First-principles data

orthorhombic Zn4PtMn (Cmmm) by r²SCAN -> average net Bader charge per Mn atom 0.79 e, average net Bader charge per Pt atom -1.24 e, average net Bader charge per Zn atom 0.11 e
trigonal Sn2Bi2S5 (P-3m1) by r2SCAN+rVV10 -> S 3p PDOS per atom integrated over occupied states 4.6, S 3p-band center vs. VBM (occupied states) -3.15 eV
rhombohedral AuAg2Mg4 (R-3m) by r²SCAN -> wavelength at the reflectance minimum 470 nm, reflectance at the dip minimum 72 %
triclinic SnHg2KBr8 (P-1) by r2SCAN+rVV10 -> intralayer electron effective mass 7.1 m0, DOS effective mass md* of the conduction band 8.5 m0, effective DOS Nc (T = 300 K) 6.2e+20 per cm³, spacing of the two lowest conduction bands in the spin channel of the CBM 0.71 eV, valence-band hole effective mass 8.5 m0, hole mass mh along the layers 7.8 m0
orthorhombic AuPdNb (Pnma) by r²SCAN -> Nb 4d PDOS per atom integrated over occupied states 4.2, normalized first moment of the occupied Nb 4d projected density of states about EF -2.58 eV, Pd 4d PDOS per atom integrated over occupied states 9.2, normalized first moment of the occupied Pd 4d projected density of states about EF -3.44 eV, Au 5d PDOS per atom integrated over occupied states 9.5, normalized first moment of the occupied Au 5d projected density of states about EF -5.39 eV
Ca2Rh4PtB4 (Fmmm) by r²SCAN -> N(EF) with SOC 0.10 per eV per atom, E_coh with spin-orbit coupling 5.73 eV per atom
monoclinic Cr3RbTe5 (C2/m) by r2SCAN+rVV10 -> total magnetic moment per atom 0.33 μ_B/atom
La6Cu2Sn7 (C2/m) by r²SCAN -> heat of formation -0.79 eV per atom